DFT results

PBEsol gives hexagonal La-Rh-Ni-Sn compound La3RhNi2Sn3 (P-62m, no. 189) a volume of 21.7 Å³/atom.

HSE06 predicts that the (110) surface plane of orthorhombic Rh-Ni compound Rh3Ni (Pmmm, no. 47) (film 10.8 angstroms in thickness) (remark: doubtful: it includes the strain energy of another functional's geometry) has a surface energy of 2.18 J/m2.

HSE12s predicts that Bi substituting for Mn in H2MnSeO5 (C2/c) (1 in 4) (remark: not the ground state) has a calculated gap between filled and empty levels of 2.032 eV, a net spin moment of the cell of 16 μB and a largest spin moment on one atom of 4.652 μB.

PBEsol gives O incorporated on the B sublattice in tetragonal scandium chromium iridium boride Sc2CrIr5B2 (P4/mbm, no. 127) (1-in-8 replacement) a substitution energy of 1.60 eV.

HSE06 predicts that a neutral Al monovacancy (4-fold site) in tetragonal yttrium platinum aluminum germanide Y2Pt4Al3Ge (P-4m2, no. 115) (pure-element reservoirs, 30-atom supercell) (remark: doubtful: it includes the strain energy of another functional's geometry) has a defect formation energy of 2.09 eV.

PBEsol predicts that a neutral Ga-on-Au antisite defect (8-fold site) in triclinic gold gallium antimonide Au8Ga2Sb (P-1, no. 2) (pure-element reservoirs, 33-atom supercell) has a defect formation energy of 0.29 eV.

PBEsol gives the (101) surface plane of tetragonal titanium germanide Ti2Ge (P4/nmm, no. 129) (film 9.7 angstroms in thickness) a density of states within about 0.2 eV of the Fermi level of 1.326 states/eV per atom.

r²SCAN predicts that the (100) surface of MnAg3Se4 (I-42m) (14.6 Å film) has a mean distance to the nearest neighbour of 2.436 Å, a distance between the film's outermost nuclei of 14.65 Å and a shortest distance between two atoms of 2.276 Å.

r²SCAN gives a neutral W monovacancy (site 1 of 3) in orthorhombic Ta-W-Mo compound TaW5Mo2 (Pbam, no. 55) (pure-element reservoirs, 32-atom supercell) (remark: doubtful) a defect formation energy of 4.23 eV.

PBEsol gives the (101) surface plane of tetragonal Fe-Cu-Al compound FeCu2Al4 (I4/mmm, no. 139) (film 11.5 angstroms in thickness) a work function of 4.51 eV.

TM gives a neutral S-on-Pt antisite defect in cubic Pt1 S1 Sb1 (P213, no. 198) (pure-element reservoirs, 24-atom supercell) (remark: doubtful: it includes the strain energy of another functional's geometry) a defect formation energy of 1.55 eV.

SG4 predicts that a slab model of the (001) surface of calcium indium fluoride CaInF6 (with a thickness of about 13 Å) has a work function of 9.48 eV.

r2SCAN+D3(BJ) gives Si incorporated on the Hg sublattice in stannite-type Cu2HgGeS4 (1-in-4 replacement) a substitution energy of 0.84 eV.

r2SCAN+SOC predicts that the (100) surface of HfRhPtIn (I-4m2) (6.3 Å film) (remark: doubtful: it includes the strain energy of another functional's geometry) has a surface energy of 1.81 J/m2.

HSE06 predicts that orthorhombic Mg-La-Ni-Al compound MgLaNiAl (Cmc21, no. 36) (remark: doubtful: it includes the strain energy of another functional's geometry) has an energy of formation of -0.45 eV/atom.

r²SCAN predicts that orthorhombic O2 S3 Se1 Te2 Zn8 (Pmm2, no. 25) has a lattice constant a of 3.850 Å, a lattice constant b of 7.731 Å, a lattice constant c of 10.62 Å, a density of 5.173 g/cm³, a mean distance to the nearest neighbour of 2.214 Å and a mean distance from Zn to its nearest neighbour of 2.134 Å.